Simulation summary

Q: What does r2SCAN+rVV10 give for CsScV2S7 in C2?
A: The effective mass of holes at 14° to the c-axis is 1.5 m₀, the hole effective mass along the b axis is 2.0 m₀ and the hole mass 14° off the bc-plane normal is 3.0 m₀.

Q: What does r2SCAN+rVV10 give for GaH2Br5 in P1?
A: The average atomic basin volume of gallium from Bader analysis is 13.0 Å3, the average atomic basin volume of hydrogen from Bader analysis is 4.6 Å3 and the average atomic basin volume of bromine from Bader analysis is 38.0 Å3.